First-principles data

SnFe3Si [Pmm2, orthorhombic] by DFT (r2SCAN) → ΔH_f -0.13 eV atom⁻¹
Bi2SnTe4 [R-3m] by r²SCAN+rVV10 → ΔH_f -0.28 eV atom⁻¹ [expt.: formation enthalpy -170.5 kJ/mol (298 K, EMF)]
NiNb [Pmc2_1, orthorhombic], spin-paired calculation by DFT (r2SCAN) → ΔH_f -0.21 eV atom⁻¹ [expt.: NiNb (phase not stated): formation enthalpy -45.2 kJ/mol, or -0.234 eV/atom]
Sc2Te2Se [C2/m, monoclinic] by r²SCAN+rVV10 → ΔH_f -1.56 eV atom⁻¹
MoWN4 [Imm2, orthorhombic] by DFT (r2SCAN) → ΔH_f -0.38 eV atom⁻¹
BeAlAsTe [Pmn21] by r²SCAN+rVV10 → ΔH_f -0.52 eV atom⁻¹
FeCuO2 [I-42d, tetragonal] by r²SCAN+U → ΔH_f -1.14 eV atom⁻¹ [expt.: FeCuO2 (R-3m): formation enthalpy -122.5 kcal/mol (298 K)]
Cu5NiMn2 [P4/mmm, tetragonal] by DFT (r2SCAN) → ΔH_f -0.04 eV atom⁻¹
Ag3Co3Sb4 [Pm, monoclinic] by r²SCAN+rVV10 → ΔH_f -0.01 eV atom⁻¹
Cr2MgC [P6_3/mmc, hexagonal] by DFT (r2SCAN) → ΔH_f 0.10 eV atom⁻¹
Ga2GeTe4 [P1, triclinic] by r²SCAN+rVV10 → ΔH_f -0.27 eV atom⁻¹
BeMgSi2 [P4_2/nmc, tetragonal] by DFT (r2SCAN) → ΔH_f 0.13 eV atom⁻¹